Calculations on an O atom (bonded to 1 In, 1 Ga and 1 Zn; 2.83 Å from the defect) at an O vacancy (charge +2; the missing O was bonded to 2 In and 1 Zn; nearest metals Zn at 2.0 Å, In at 2.5 Å, In at 2.6 Å, Zn at 2.8 Å and Zn at 3.0 Å) in a-InGaZnO4 model prepared by cooling at 270 K/ps with LAK on r2SCAN geometries (remark: such values missed their lab check; a learned potential made the glass; includes a lasting rearrangement of the glass) yield a ¹⁷O quadrupole coupling constant (C_Q) of 5.42 MHz. With LAK on r2SCAN geometries, we obtain for an O atom (bonded to 3 Ga; 2.96 Å from the defect) (the lower in coupling of 2 such) at an O vacancy (charge 0; the missing O was bonded to 3 Ga; nearest metals Ga at 1.2 Å, Ga at 1.9 Å, Ga at 2.5 Å, Ga at 3.3 Å and Ga at 3.4 Å) in amorphous-phase Ga2O3 (remark: such values missed their lab check; a learned potential made the glass; includes a lasting rearrangement of the glass) a ¹⁷O quadrupole coupling constant (C_Q) of 4.99 MHz.